Computed values

The band of the O-H stretch of weakly hydrogen-bonded OH bonded to Si (the higher in wavenumber of 2 such; 2 modes per cell) at the reacting site before the step O-H* + SiH2I2 → O-SiH2I* + HI on hydroxylated (101) face of α-cristobalite SiO₂ with 4.9 OH nm⁻² present as single silanols (1.6 nm² cell) was studied in GGA-PBEsol (remark: such values missed their lab check in r2SCAN+rVV10), where its harmonic wavenumber (intensity-weighted mean) equals 3588 cm-1.